First-principles data

With r2SCAN+D3(BJ)-ATM, we obtain for La₅Ir₂Zn₅ (space group C2/m, monoclinic) a volume per atom of 24.5 Å³/atom.
Calculations on Ta3W5 (space group P4/mmm) with DFT-PBEsol yield a volume per atom of 16.3 Å³/atom.
With SOGGA, we obtain for Ni₃PtPd₈Tl₄ (space group I4/mmm, tetragonal) a volume per atom of 15.3 Å³/atom.
With SevenNet-0 (machine-learned potential), we obtain for Si₃CO₈ (space group C2, monoclinic) a volume per atom of 14.5 Å³/atom.
Calculations on Hf3Zr4Sc5Co2Bi4 (space group Amm2) with DFT-HSE06 yield a volume per atom of 21.8 Å³/atom.
Calculations on BaMoFeP₂ (space group I-4m2, tetragonal) with SevenNet-l3i5 (machine-learned potential) yield a volume per atom of 20.5 Å³/atom.
With DFT-r2SCAN, we obtain for In₄AgAu₇Bi₂Sb₂ (space group Cm, monoclinic) a volume per atom of 22.5 Å³/atom.
Calculations on HfMnIrRh (space group F-43m, cubic) with DFT-PBEsol yield a volume per atom of 15.3 Å³/atom.